Computed values

TiN(111), with a full layer of O in the places of the next N, and H on one O in three, reaction O-H* + Mo(NMe2)4 → O-Mo(NMe2)3* + HNMe2 (Mo(NMe2)4 = tetrakis(dimethylamido)molybdenum), 0.93 nm² cell
functional: RPBE//r2SCAN+rVV10
remark: r2SCAN+rVV10 missed its lab check on barriers; from a constrained structure, not a true saddle
transition-state energy (relative to the separated reactants): 1.16 eV